Simulation summary

At the r2SCAN meta-GGA level, Sc2TiPt2In3 (Amm2) shows an elastic constant (C44) of 50.6 GPa, an elastic constant (C55) of 60.6 GPa and an elastic constant (C66) of 62.7 GPa.
At the r2SCAN+U level, FeAlIrO6 (P-31c) shows an elastic constant (C11) of 374 GPa, an elastic constant (C12) of 143 GPa, an elastic constant (C13) of 126 GPa, an elastic constant (C33) of 249 GPa, an elastic constant (C44) of 104 GPa and an elastic constant (C15) of -15.0 GPa.
At the r2SCAN+rVV10 level, Mn2GeSe4 (I-4) shows an elastic constant (C16) of 2.4 GPa.
At the r2SCAN meta-GGA level, GeTa3(PO4)6 (R3) shows an elastic constant (C11) of 148 GPa, an elastic constant (C12) of 19.8 GPa, an elastic constant (C13) of 51.8 GPa, an elastic constant (C33) of 74.5 GPa, an elastic constant (C44) of 62.3 GPa and an elastic constant (C14) of -10.5 GPa.